Calculated properties

GeO₂/Ge(001) stack, Ge atom (bonded to 4 O at 1.71 to 1.91 Å; 3.2 Å from the defect's centre; 3.2 Å into the amorphous GeO2 from the interface) at an O vacancy (charge 0; 4.9 Å into the amorphous GeO2 from the interface) in a stack by r2SCAN ΔSCF on HSE06 geometries (remark: atoms' shifts narrowly missed their lab check; one small model of the interface; atoms move off their sites; without the defect, a final state kept from drawing electrons into an empty level; a final state kept from drawing electrons into an empty level; not converged with the cell's size) => defect-induced shift in the Ge 2p binding energy of the same atom -0.04 eV
Al₂O₃/Ge(001) stack, Ge atom (bonded to 1 F at 1.77 Å, 1 O at 1.89 Å and 2 Ge at 2.45 to 2.54 Å; bonded to the added F; 0.1 Å into the amorphous Al2O3 from the interface) at a Ge dangling bond (backed by three Ge) with added F (charge 0; 0.4 Å into the amorphous Al2O3 from the interface) in a stack by HSE06 ΔSCF (remark: atoms' shifts narrowly missed their lab check; one small model of the interface; the defect has rebonded away from its first site) => defect-induced shift in the Ge 2p binding energy of the same atom 0.82 eV